First-principles data

Task: estimate the r²SCAN+rVV10 result for Ga2NiTe4 [P1].
Answer: band centre from the Fermi level (filled shells, Te 5s) -11.36 eV, electrons per atom (filled shells, Te 5p) 4.3 and band centre from the Fermi level (filled shells, Te 5p) -2.90 eV

Q: What does r²SCAN give for NpLiSeS [R3m]?
A: The volume is 23 Å³/atom.

Task: estimate the r²SCAN result for Fe4Zr2ScGe4 [Immm].
Answer: electrons per atom (filled shells, Ge 4s) 1.4, band centre from the Fermi level (filled shells, Ge 4s) -9.49 eV, electrons per atom (filled shells, Ge 4p) 3.2 and band centre from the Fermi level (filled shells, Ge 4p) -3.51 eV

Q: What does r²SCAN give for AuBa2 [Pbca]?
A: The nearest neighbours (Ba–Au) is 3.26 Å.

Q: What does r²SCAN give for SrBiOsO6 [P-31c]?
A: The plasma frequency is 1.29 eV, the rms Fermi velocity is 1.44 ×10⁵ m/s, the resistivity times mean free path is 47.8 ×10⁻¹⁶ Ω m², the lowest plasma frequency is 0.55 eV, the highest plasma frequency is 1.53 eV and the resistivity times mean free path along best axis is 34.9 ×10⁻¹⁶ Ω m².

Task: estimate the r²SCAN result for Sn2Ga2Mg [P4/mbm].
Answer: permittivity at 633 nm (ε1) -37 and permittivity at 633 nm (ε2) 30

Task: estimate the r²SCAN result for Zn2Rh3Sc [P-3m1].
Answer: formation energy -0.7 eV/atom

Q: What does r²SCAN give for PdRuLa3 [P-1]?
A: The elastic constant (C11) is 48.1 GPa, the elastic constant (C12) is 32.4 GPa, the elastic constant (C13) is 33.8 GPa, the elastic constant (C22) is 65.8 GPa, the elastic constant (C23) is 33.1 GPa and the elastic constant (C33) is 92.8 GPa.